Simulation summary

| Crystal | Symmetry | Theory | Remark | Heat of formation [eV/atom] |
|---|---|---|---|---|
| orthorhombic MnPt2 | Immm | PBEsol | not the ground state | -0.21 |
| TiNbCN | I-4m2 | HSE06 | doubtful: it includes the strain energy of another functional's geometry | -1.19 |
| tetragonal Hf2Zr2CN3 | P4/mmm | PBEsol | - | -1.70 |
| tetragonal Ti2Rh4Ni2B | I4/mmm | LDA | doubtful: it includes the strain energy of another functional's geometry | -0.64 |
| tetragonal CoPtCu | P4/nmm | r²SCAN | - | -0.10 |
| WGeSi | C2/m | OFR2 | doubtful: it includes the strain energy of another functional's geometry | -0.08 |
| rhombohedral Mg4N2ClI | R-3m | r²SCAN | - | -1.11 |
| tetragonal LaCu2GeSi | I4mm | SevenNet-l3i5 (machine-learned potential) | - | -0.58 |
| ScTa2 | Fd-3m | rMS-RPBEl | - | 0.21 |
| Ge4AsP3 | I4mm | PBEsol | - | 0.00 |
| trigonal Mg3Cu2ZnSi2 | P3m1 | r²SCAN | - | -0.02 |
| Zr2S | P-3m1 | RPA@r2SCAN | - | -1.25 |